Computed values

1. zinc-blende CdTe [F-43m], Y dopant on a Cd site, charge +1, atom: Te with 3 Cd at 2.89 Å and 1 Y at 2.95 Å, 3.0 Å from the defect: r2SCAN ΔSCF (remark: such values missed their lab check, which had only other elements) EB(Te 3d) − EB(Te 3d, perfect crystal) 0.34 eV, initial-state contribution to the Te 3d core-level shift relative to the perfect crystal 0.22 eV, screening contribution to the Te 3d binding-energy shift with respect to the pristine crystal 0.12 eV